HSE06 predicts that Ti3SnN (space group Cmcm) has a volume of 14.7 Å³ per atom. LDA predicts that Sr2MgH6 (space group P-3m1) has a volume of 11.3 Å³ per atom.